1. I⁻ + POI⁺ ion-pair channel of gas-phase POI2 under electron impact: ωB97M-V//ωB97X-D3(BJ) (remark: not checked against measurements) thermodynamic energy threshold E_thr at 0 K 7.09 eV